SiAs2, neutral As vacancy (site 3 of 4) in a sheet, 48-atom cell, As-rich / SevenNet-l3i5 (machine-learned potential) / E_form 1.01 eV
Bi1 Cu1 Se3 Sn1 (P2_1/m), neutral bismuth vacancy, 24-atom host supercell, chemical potentials taken from the elemental phases / DFT (r2SCAN) / E_form 0.90 eV
SrLa2AlO (P4/mmm), neutral La interstitial, 30-atom cell, from the pure elements / DFT (PBEsol) / E_form 2.62 eV
As2 Ga7 P1 Sb4 (Imm2), neutral antisite phosphorus on the arsenic sublattice (site 1 of 2), 28-atom host supercell, chemical potentials taken from the elemental phases / vdW-DF-C09 (remark: doubtful: it includes the strain energy of another functional's geometry) / E_form 0.00 eV